First-principles data

TiIrRuGe [I-4m2]
functional: r2SCAN
volume per atom: 14 Å^3/atom

HfBa2Se4 [I4/mmm]
functional: mBEEF
harmonic average of the effective mass of holes over crystal directions: 0.838 m0

Fe2Mn2YGdSi4 [C222]
functional: HSE06
remark: doubtful
volume per atom: 17 Å^3/atom

YLaSeTe [R3m]
functional: r2SCAN
calculated Eg: 0.0 eV